## Na3AuS2 (space group R-3c), 197Au Mössbauer spectrum
r2SCAN meta-GGA results
quadrupole splitting (Au): -6.49 mm/s
field gradient Vzz (Au): -61.2 ×10²¹ V/m²
field gradient's asymmetry (Au): 0.00

## IrMgKCl₆ (space group P3̄1c, no. 163), 193Ir Mössbauer spectrum
r2SCAN+rVV10 results
quadrupole splitting (Ir): 0.15 mm/s
field gradient Vzz (Ir): 0.99 ×10²¹ V/m²
field gradient's asymmetry (Ir): 0.00

## CaMgAuAl (space group C2/m), 197Au Mössbauer spectrum
r2SCAN meta-GGA results
quadrupole splitting (Au): 1.62 mm/s
field gradient Vzz (Au): 14.3 ×10²¹ V/m²
field gradient's asymmetry (Au): 0.65

## Ga₄Zn₃IrSr₂ (space group P4̄m2, no. 115), 193Ir Mössbauer spectrum
r2SCAN meta-GGA results
quadrupole splitting (Ir): -1.11 mm/s
field gradient Vzz (Ir): -7.23 ×10²¹ V/m²
field gradient's asymmetry (Ir): 0.00